We ran LC-ωPBE-D3(BJ)/SMD//B3LYP-D4 on Si-H bond breaking by aqueous NH2O⁻ etchant on silicon (Si(SiH3)2(OH)-H cluster model) (3 further explicit waters, etchant at 1 mol/L, associative path) (remark: this method missed its lab check; the change with temperature is unreliable) and found that its log10 of the Eyring rate per bond in s⁻¹ (80 °C, 1 mol/L of etchant) is 4.4.